DFT results

With r2SCAN meta-GGA, we obtain for β-Ga2O3 (C2/m) with Ce on 4.17% of the Ga sites (1.6×10²¹ cm⁻³) (periodic array of neutral dopants, site beside 6 O, at the undoped r2SCAN lattice, site symmetry m) (remark: not checked against measurements) a ⟨dNN⟩ around Ce of 2.290 angstrom, a smallest interatomic separation between Ce and its nearest neighbors (NN) of 2.191 angstrom, a longest Ce nearest-neighbor bond length of 2.388 angstrom, an off-site displacement of the cerium atom of 0.30 angstrom, a M_tot per dopant of 0.82 Bohr magnetons and a mean bond distance between the atom to be replaced and its first neighbours in the perfect host crystal of 1.998 angstrom.